{"compound": "Te3As4", "space_group": "R-3m", "system": "+2.4% biaxial strain in the (0001) plane, other dimensions held", "method": "HSE06+D3(BJ)", "computed E_g [eV]": 0.00}
{"compound": "Hf3Si3N8", "space_group": "R3, No. 146", "method": "r2SCAN meta-GGA", "mean atomic volume [Å³/atom]": 11.6}
{"compound": "InPd2", "space_group": "C2/m, No. 12", "method": "HSE06 hybrid DFT", "Debye characteristic temperature from elastic data [K]": 275.1}
{"compound": "ScInS2", "space_group": "P63/mmc", "system": "-0.5% biaxial strain in the (10-10) plane", "method": "DFT (PBEsol)", "remark": "doubtful: the gap is so narrow that the bands may be inverted", "electron effective mass m* [m_e]": 0.37}
{"compound": "Ga4Ni5Mn", "space_group": "P4/mmm, No. 123", "system": "pressure: 20 GPa", "method": "LAK", "DOS near E_F (about ±0.2 eV) [states/eV per atom]": 0.445, "spin polarization near the Fermi level [%]": -19.04, "highest spin moment of any atom [μB]": 3.747}
{"compound": "Fe3Co3Ni4", "space_group": "P3m1", "method": "HSE06 hybrid DFT", "DOS near E_F (about ±0.2 eV) [states/eV per atom]": 0.355, "spin polarization near the Fermi level [%]": -38.07, "highest spin moment of any atom [μB]": 3.155}
{"compound": "Sn3VSe8", "space_group": "P-3m1, No. 164", "system": "ε_biax = -2.25% in the (0001) plane, all other strains zero", "method": "rev-vdW-DF2", "DOS near E_F (about ±0.4 eV) [states/eV per atom]": 0.330, "spin polarization near the Fermi level [%]": 55.74, "highest spin moment of any atom [μB]": 1.373, "E(ε) − E(0) [meV/atom]": 10.52, "mean in-plane stress (negative in compression) [GPa]": -3.140}
{"compound": "Hf5Ge3", "space_group": "P63/mcm, No. 193", "system": "(0001) in-plane biaxial strain of -1%", "method": "r2SCAN meta-GGA", "DOS near E_F (about ±0.4 eV) [states/eV per atom]": 0.462, "E(ε) − E(0) [meV/atom]": 4.603, "mean in-plane stress (negative in compression) [GPa]": -3.799}
{"compound": "krypton", "space_group": "Fm-3m, No. 225", "system": "(111) in-plane biaxial strain of +1%", "experiment": "unstrained Kr (solid, Fm-3m): band gap 11.6 eV (single crystal)", "method": "DD-RSH-CAM", "computed smallest valence-to-conduction band gap at the same k-point [eV]": 12.57}
{"compound": "Hf4RuAlC2", "space_group": "P-6m2", "method": "DFT (PBEsol)", "computed E_g [eV]": 0.00}
{"compound": "PbTaY", "space_group": "P4/nmm, No. 129", "method": "AM05", "DOS near E_F (about ±0.2 eV) [states/eV per atom]": 0.920}
{"compound": "MoSn3Se2Te6", "space_group": "P3m1, No. 156", "method": "PBEsol+DMFT", "computed E_g [eV]": 0.00}
{"compound": "NbW2", "space_group": "Fd-3m", "method": "r2SCAN meta-GGA", "mean atomic volume [Å³/atom]": 17.5}
{"compound": "In2PdBr4Cl2", "space_group": "I4/mmm, No. 139", "system": "-0.5% [001] uniaxial strain", "method": "DFT (PBEsol)", "E(ε) − E(0) [meV/atom]": 0.039, "uniaxial normal stress (compression negative) [GPa]": -0.059}
{"compound": "Co4Si", "space_group": "I4/m, No. 87", "system": "ferromagnetically ordered", "method": "WC", "total magnetic moment per atom [μB/atom]": 0.90}
{"compound": "CuNi2", "space_group": "Immm, No. 71", "method": "HSE06 hybrid DFT", "computed E_g [eV]": 0.00}